When a Se_Cu center (site 2 of 2) in orthorhombic BaCu3O4 in Cmmm, no. 65 (1/12 substitution) is calculated with DFT-HSE06 (remark: doubtful: it includes the strain energy of another functional's geometry), the substitution energy is 1.6 eV.
When V2MoB6 in P6/mmm is calculated with DFT-PBEsol, the DOS within ~0.4 eV of E_F is 0.421 states/eV per atom.
When cubic Fr2NaRhF6 in Fm-3m, no. 225 is calculated with DFT-r2SCAN, the unit-cell parameter a is 8.863 angstrom.
We ran DFT-PBEsol on a Ta_Nb center in monoclinic NbMo5 in C2/m, no. 12 (1/6 substitution) and found that its DOS within ~0.4 eV of E_F is 0.584 states/eV per atom.
We ran HISS on a Zn_Al center in orthorhombic CoNi3Al4 in Cmmm, no. 65 (12.5% Zn-doped) and found that its DOS within ~0.4 eV of E_F is 0.212 states/eV per atom, its spin polarisation of the electronic states near the Fermi level is 9.87 %, its net spin magnetic moment per cell is 3.525 μ_B and its maximum site-projected spin moment is 1.534 μ_B.
When orthorhombic Ti3Ir2CoGa2Al in Amm2, no. 38 is calculated with DFT (LDA), the net magnetic moment μ is 0.0 μB/atom.
We ran DFT-PBEsol on monoclinic Cr4Fe in C2/m, no. 12 (remark: without LO-TO splitting) and found that its maximum zone-center phonon frequency (no LO-TO splitting) is 323 1/cm.
When the (10-10) face of hexagonal HfOsAs in P-62m, no. 189 (film thickness 5.6 Å) is calculated with DFT-PBEsol, the vacuum work function is 4.1 eV.
When the (100) face of orthorhombic ordered InP0.5As0.5 in Pmn21, no. 31 (film thickness 4.2 Å) is calculated with DFT-PBEsol, the calculated bandgap energy is 1.6 eV.
When the (100) face of monoclinic PdAuAg4 in C2/m, no. 12 (film thickness 17.0 Å) is calculated with DFT-r2SCAN, the average nearest-neighbour interatomic distance is 2.817 angstrom, the height difference between the highest and lowest nuclei in the film is 15.60 angstrom and the minimum interatomic distance is 2.781 angstrom.
We ran HISS on orthorhombic TaRh2 in Pnma, no. 62 and found that its calculated bandgap energy is 0.0 eV.
When tetragonal CoIn3 in P42/mnm, no. 136 is calculated with DFT-PBEsol, the heat of formation is -0.1 eV/atom.
We ran DFT-HSE06 on a Cd_Al center in tetragonal InAlPAs in P-4m2, no. 115 (6.25% Cd-doped) (remark: doubtful: the k-mesh, or the interpolation on it, may be too coarse) and found that its calculated largest energy gap near the Fermi level is 1.816 eV.
We ran DFT-HSE06 on tetragonal Ir3CuZn4 in I4/mmm, no. 139 and found that its DOS within ~0.2 eV of E_F is 0.248 states/eV per atom.
When the (111) face of cubic UGe3 in Pm-3m, no. 221 (film thickness 9.6 Å) is calculated with DFT-r2SCAN, the surface energy per unit area is 1.2 J m⁻².
We ran optPBE-vdW on Rh4Ni in I4/m and found that its DOS within ~0.4 eV of E_F is 1.549 states/eV per atom.